gas-phase abstraction Ru(CH2CHCHCH2)(PhEt) + CH3 → Ru(cyclo[C(CHCH3)CHCHCHCHCH])(CH2CHCHCH2) + CH4, PhEt: ethylbenzene by transition-state theory with Eckart tunneling on PBE0-D3(BJ)//ωB97X-D3(BJ) (remark: not checked against measurements) → log₁₀ of the second-order rate constant (cm³ molecule⁻¹ s⁻¹) in the infinite-pressure limit at 100 °C -16.2, log₁₀ of the second-order rate constant (cm³ molecule⁻¹ s⁻¹) in the infinite-pressure limit at 200 °C -15.7, log₁₀ of the second-order rate constant (cm³ molecule⁻¹ s⁻¹) in the infinite-pressure limit at 300 °C -15.2, log₁₀ of the second-order rate constant (cm³ molecule⁻¹ s⁻¹) in the infinite-pressure limit at 400 °C -14.9